## trigonal Cd2EuP2 (P-3m1, No. 164)
LAK results
ΔEf: -0.73 eV per atom

## hexagonal Pd2Si (P-62m, No. 189)
SCAN results
P-wave velocity: 5.37 km/s
transverse acoustic velocity: 2.36 km/s
Debye characteristic temperature: 320 K
expt.: Debye temperature 337 K (calorimetric, low-temperature specific heat)

## δ-Er2S3 (P21/m, No. 11)
revPBE+D3 results
a: 10.008 Å
cell length b: 3.919 Å
length of lattice vector c: 17.286 Å
β angle: 98.70 deg

## GdFeO3-type ZrBaS3
r2SCAN results
ΔEf: -2.14 eV per atom